Q: What does HSE06 on r²SCAN+rVV10 geometries give for a free-standing (100) film of 7 cation layers cut from antipolar orthorhombic (Pbca) ZrO2 (indexed on a 10.1 × 5.3 × 5.1 Å cell, bare) (remark: not checked against measurements; the k-mesh can miss a band edge)?
A: The ionisation energy I measured to the upper of the slab's two vacuum levels is 8.10 eV, the ionisation potential referenced to the lower of the two faces' vacuum levels is 8.00 eV, the depth of the conduction band minimum below the higher of the two surface vacuum levels is 3.20 eV, the EA (lower-vacuum-level face) is 3.10 eV and the theoretical band-gap energy (counting any surface states) is 4.9 eV.

Task: estimate the r²SCAN+rVV10 result for an unsupported (010) nanosheet comprising 5 cationic layers of orthorhombic Pca21-HfO$_{2}$ (polar axis: c, adsorbates: none) (remark: the same calculation in HSE06 missed its lab check; it may have no barrier to the lower form; only metastable; the k-mesh can miss a band edge).
Answer: bulk-referenced ionization potential on the side with the higher vacuum level 7.84 eV and ionisation energy from the bulk band edge (face with the lower vacuum level) 7.77 eV

Q: What does r²SCAN+rVV10 give for an unsupported (111) nanosheet comprising 5 cationic layers of orthorhombic Pca21-Hf$_{0.5}$Zr$_{0.5}$O$_{2}$ (c as the polar axis, Hf layers alternating with Zr layers, each surface carrying 5 adsorbed H$_{2}$O per 45 Å²) (remark: the same calculation in HSE06 missed its lab check; some molecules are loosely bound and turn easily; sensitive to the arrangement of H; the k-mesh can miss a band edge)?
A: The IE from the bulk valence band edge (P⁺ face) is 4.60 eV and the bulk-referenced IP on the negative side of the polarization is 7.21 eV.